DFT results

A sheet of Hf2SSe3 [P21/m] (1 layer) was studied in HSE06+D3(BJ) (remark: doubtful: it includes the strain energy of another functional's geometry), where its formation energy equals -1.46 eV per atom. Within SCAN+rVV10, Ta<sub>3</sub>NbP<sub>8</sub> [P1, triclinic] (remark: doubtful: it includes the strain energy of another functional's geometry) is found to have a formation energy of -0.73 eV per atom. Within LDA, Mg<sub>2</sub>CdZnTe<sub>4</sub> [Cm, monoclinic] (remark: doubtful: it includes the strain energy of another functional's geometry) is found to have a formation energy of -0.59 eV per atom. La<sub>2</sub>RhAl<sub>4</sub>Ge<sub>2</sub> [I4/mmm, tetragonal] was studied in PET-OMAD-S (machine-learned potential), where its formation energy equals -0.79 eV per atom. Pd7AlGe2 [I4/mmm] was studied in HSE06 (remark: doubtful: it includes the strain energy of another functional's geometry), where its formation energy equals -0.72 eV per atom. Within r2SCAN+D3(BJ), Ta<sub>2</sub>WTe<sub>6</sub> [C2/m, monoclinic] is found to have a formation energy of -0.29 eV per atom. Within r²SCAN, CdZnS2 [I-42d] is found to have a formation energy of -0.88 eV per atom. In<sub>5</sub>Sb<sub>3</sub>S<sub>3</sub> [Pmm2, orthorhombic] was studied in HSE06, where its formation energy equals -0.36 eV per atom.